Computed values

At the HSE level, K2NaAlH6 in Fm-3m shows a computed E_gap of 3.51 eV.
According to r²SCAN, Ba2FeIO6 in Fm-3m has a computed E_gap of 0.50 eV.